Simulation summary

PBEsol gives Zr5Ti3Co2Ag6 (I4mm) (at 5 GPa) an a of 4.057 Å, a cell parameter along the c axis of 32.09 Å, a calculated density of 8.583 g/cm3, an average nearest-neighbor distance ⟨dNN⟩ of 2.762 Å, a minimum distance from Co to its nearest neighbors of 2.556 Å and a longest center-to-vertex distance in the Co coordination polyhedron of 2.869 Å. HSE06 predicts that Y6WS12 (R-3) (-1.6% biaxial strain in the (0001) plane) has an a of 11.46 Å, a cell parameter along the c axis of 11.42 Å, a calculated density of 4.229 g/cm3, an average nearest-neighbor distance ⟨dNN⟩ of 2.530 Å, a minimum distance from Y to its nearest neighbors of 2.620 Å and a longest center-to-vertex distance in the Y coordination polyhedron of 3.014 Å. HSE06+D3 gives CClN (I4mm) an a of 5.119 Å, a cell parameter along the c axis of 5.654 Å, a calculated density of 1.378 g/cm3, an average nearest-neighbor distance ⟨dNN⟩ of 1.306 Å, a minimum distance from C to its nearest neighbors of 1.157 Å and a longest center-to-vertex distance in the C coordination polyhedron of 1.157 Å. r2SCAN predicts that Bi2Hf3Sb (Cmcm) has an a of 3.785 Å, a cell parameter along the b axis of 10.66 Å, a cell parameter along the c axis of 14.28 Å, a calculated density of 12.39 g/cm3 and an average nearest-neighbor distance ⟨dNN⟩ of 2.912 Å.